Rb2NaRhF6 [Fm-3m] by vdW-DF-cx (remark: doubtful) => hole mass (harmonic mean over directions) 6.789 m_e
wurtzite CdS [P6_3mc], pressurized to 4.5 GPa by PBE+D3 => hole mass (harmonic mean over directions) 0.360 m_e; vs measured: CdS (P63mc) at ambient pressure: hole mass = 0.8 m_e (300 K)
Al2PSb [P-4m2], +0.75% [001] uniaxial strain by LAK => hole mass (harmonic mean over directions) 0.265 m_e, energy relative to the unstrained cell 0.365 meV/atom, uniaxial stress, positive in tension 0.619 GPa
GaAl2PSb2 [Cm], on the lattice of GaAl2AsSb2 by LDA => hole mass (harmonic mean over directions) 0.161 m_e
zinc blende BAs by PBE+D4 => hole mass (harmonic mean over directions) 0.236 m_e
chalcopyrite LiGaTe2 by PBEsol => hole mass (harmonic mean over directions) 0.332 m_e, shear modulus (Hill average) 12.40 GPa, Young's modulus (Hill average) 32.64 GPa, elastic constant C11 40.74 GPa, elastic constant C12 20.12 GPa
ZB InP, pressurized to 6 GPa by PBE => hole mass (harmonic mean over directions) 0.173 m_e; vs measured: InP (F-43m) at ambient pressure: hole mass = 0.64 m_e
pyrite FeS2 [Pa-3], at 15 GPa by PBE (remark: doubtful) => hole mass (harmonic mean over directions) 2.909 m_e
GaAl2P2As [I-4m2] by LDA => hole mass (harmonic mean over directions) 0.259 m_e, shear modulus (Hill average) 47.72 GPa, Young's modulus (Hill average) 120.5 GPa, elastic constant C11 158.0 GPa, elastic constant C12 33.01 GPa
InScN2 [P-4m2] by PBEsol => hole mass (harmonic mean over directions) 1.111 m_e, shear modulus (Hill average) 44.19 GPa, Young's modulus (Hill average) 120.0 GPa, elastic constant C11 232.0 GPa, elastic constant C12 75.98 GPa
NaInO2 [P6_3/mmc] by SCAN (remark: doubtful) => hole mass (harmonic mean over directions) 2.003 m_e
SrGaSiH [P3m1], -2% biaxial strain in the (0001) plane by r²SCAN+D3(BJ) => hole mass (harmonic mean over directions) 0.206 m_e, energy relative to the unstrained cell 9.519 meV/atom, mean in-plane stress, positive in tension -4.011 GPa
ScAgSe2 [P-3m1], +1.5% equibiaxial strain in (0001) by rev-vdW-DF2 => hole mass (harmonic mean over directions) 0.266 m_e, energy relative to the unstrained cell 3.297 meV/atom, mean in-plane stress, positive in tension 1.595 GPa
Ca3NSb [Pm-3m], +0.8% uniaxial strain along [001] by LDA (remark: doubtful: the gap is so narrow that the bands may be inverted) => hole mass (harmonic mean over directions) 0.115 m_e
Al2AsSb [P-4m2], at 1 GPa by PBEsol => hole mass (harmonic mean over directions) 0.192 m_e
In2AlN3 [I-4m2] by PBE => hole mass (harmonic mean over directions) 0.169 m_e
LiF [Fm-3m], +1% biaxial strain parallel to (111), zero out-of-plane strain by PBEsol+D3(BJ) (remark: doubtful) => hole mass (harmonic mean over directions) 2.295 m_e
cubic diamond (C), +1.6% uniaxial deformation along [001], cell otherwise fixed by PBEsol => hole mass (harmonic mean over directions) 0.338 m_e, energy relative to the unstrained cell 4.618 meV/atom, uniaxial stress, positive in tension 16.75 GPa; vs measured: unstrained C (diamond, Fd-3m): hole mass = 0.75 m_e (298 K)
NaNbS2 [P6_3/mmc] by r²SCAN => hole mass (harmonic mean over directions) 0.628 m_e
CO2 [I-42d] by LDA => hole mass (harmonic mean over directions) 1.605 m_e
NaAsCO [R3m] by r²SCAN => hole mass (harmonic mean over directions) 1.464 m_e
rock salt BaTe, +2% equibiaxial strain in (110) by mBJ => hole mass (harmonic mean over directions) 0.482 m_e
GeSi3 [P3m1], -1.5% [0001] uniaxial strain by PBEsol (remark: doubtful: the gap is so narrow that the bands may be inverted) => hole mass (harmonic mean over directions) 0.204 m_e
wurtzite MgS [P6_3mc] by GLLB-SC => hole mass (harmonic mean over directions) 0.789 m_e